junction between KNbO<sub>3</sub> and KTaO<sub>3</sub> grown on SrTiO<sub>3</sub>(001) by a dielectric-dependent hybrid + spin-orbit coupling -> hole barrier from the first layer into the second 0.199 eV, computed first layer's gap 2.983 eV, computed second layer's gap 3.854 eV
Co(0001) on BaO(001) (rock salt structure) by r2SCAN+rVV10 (remark: this method failed a lab check: a work of adhesion's change between two substrates) -> work of separation 1.12 J/m², work of adhesion (at most twice the metal's surface energy) 1.12 J/m², contact angle 124 degrees
RuSb on GaAs(001) by DFT-r2SCAN -> interface energy 0.86 J/m²
VRh3 on Ge(001) by DFT-r2SCAN -> interface energy 0.08 J/m²
CdPSe<sub>3</sub>/PtSe<sub>2</sub> heterobilayer by r2SCAN+rVV10 -> binding energy 13.62 meV/Å², spacing 3.491 Å, interface dipole -0.107 eV
Si<sub>0.5</sub>Ge<sub>0.5</sub>/Si(111) heterojunction with Sn on an interfacial Ge or Si site, 1.95 × 10¹⁴ atoms per square centimeter by DFT-HSE06 (remark: the alloy is an ordered stand-in) -> energy relative to the main interface site (in place of Si, in the interior of Si) 0.04 eV, energy relative to the main interface site (in place of Si, in the first atomic layer of Si) 0.00 eV, energy relative to the main interface site (in place of Ge, in the interior of Si0.5Ge0.5) 0.05 eV
antifluorite Na<sub>2</sub>O(110)/zinc-blende AlSb(110) junction by r2SCAN+rVV10 with HSE06 band edges -> valence offset (film less substrate) -1.38 eV, conduction offset (film less substrate) 0.66 eV
cubic SrTl(110)/rhombohedral Ga<sub>7</sub>Te<sub>10</sub>(01-12) junction by r2SCAN+rVV10 (remark: this method failed a lab check: work of separation) -> work of separation 1.25 J/m²
rhombohedral AlF<sub>3</sub>(01-12)/trigonal SrZn<sub>2</sub>P<sub>2</sub>(0001) junction by r2SCAN+rVV10 with HSE06 band edges -> valence offset (film less substrate) -9.00 eV, conduction offset (film less substrate) 0.30 eV
cubic CuBr(110)/cubic ZnSe(110) junction by r2SCAN+rVV10 with dielectric-dependent hybrid r2SCAN band edges (remark: not checked against measurements) -> valence offset (film less substrate) 0.34 eV, conduction offset (film less substrate) 0.27 eV
cubic Li<sub>2</sub>S(111)/rhombohedral Sr<sub>2</sub>NBr(0001) junction by r2SCAN+rVV10 -> work of separation 0.18 J/m², shortest distance across 2.92 Å, interface dipole -0.14 eV
Zr<sub>6</sub>FeAl<sub>2</sub>/AlGaN<sub>2</sub>(0001) interface by DFT-r2SCAN -> interface energy -0.06 J/m²